Computed values

formula, symmetry, case, theory, absolute Seebeck coefficient S(T = 600 K) at doping level N = 1e+18 cm⁻³ [μV/K], absolute Seebeck coefficient S(T = 600 K) at doping level N = 1e+19 cm⁻³ [μV/K], absolute Seebeck coefficient S(T = 600 K) at doping level N = 1e+20 cm⁻³ [μV/K], absolute Seebeck coefficient S(T = 600 K) at doping level N = 1e+21 cm⁻³ [μV/K]
Mg1 Mo1 O6 Sr2, I4/m, mobile electrons, r²SCAN with spin–orbit coupling, -739, -541, -345, -164